Q: What does rev-vdW-DF2 give for (CH₃)₂NNH₂* on CH₂CHCH₂-precovered Rh(111), 3.0 CH₂CHCH₂ nm⁻² (1.01 nm² cell)?
A: The minimum adsorbate–surface N–Rh distance is 2.12 Å, the longest C–N bond in the adsorbed species is 1.48 Å and the d_N–N of the adsorbed species is 1.48 Å.